First-principles data

* CuO8P2Zn2 (P-1), -1.2% biaxial strain in the (100) plane: PBEsol+DMFT largest paramagnetic-state d-shell local moment at long times 0.874 Bohr magnetons, largest instantaneous d-shell magnetic moment 0.943 Bohr magnetons
* AlMn (P4/mmm), -1.5% uniaxial strain along [110]: PBEsol+DMFT largest paramagnetic-state d-shell local moment at long times 2.256 Bohr magnetons, largest instantaneous d-shell magnetic moment 2.754 Bohr magnetons
* Hf2Mo3 (R-3m): PBEsol+DMFT largest paramagnetic-state d-shell local moment at long times 0.108 Bohr magnetons, largest instantaneous d-shell magnetic moment 1.760 Bohr magnetons, quasiparticle mass enhancement factor m*/mb 1.074
* CoNi5 (Cmmm): PBEsol+DMFT largest paramagnetic-state d-shell local moment at long times 1.325 Bohr magnetons, largest instantaneous d-shell magnetic moment 1.765 Bohr magnetons, quasiparticle mass enhancement factor m*/mb 2.569